Calculated properties

Cu₂GaInSe₄ (space group #82)
functional: r2SCAN
computed band gap: 0.3 eV

ZnO (space group #123), biaxial ε∥ = +2.4%, (001) plane
functional: HSE06
remark: doubtful: the step to a band edge, which was taken from another method's bands, may not hold here
computed band gap: 1.0 eV
experiment: unstrained ZnO (phase not stated): band gap = 3.2 eV (near room temperature)